Computed values

CeNiAsO [P4/nmm]
functional: r²SCAN
(ρλ)_max (worst transport axis): 76.7 ×10⁻¹⁶ Ω m²

La3SiTe2 [Fddd, no. 70]
functional: r²SCAN+rVV10
formation enthalpy: -1.6 eV atom⁻¹